GGA-PBEsol predicts that rhombohedral Pd1 Sr1 Zn2 [R3m] has a mean atomic volume of 21.9 A^3/atom.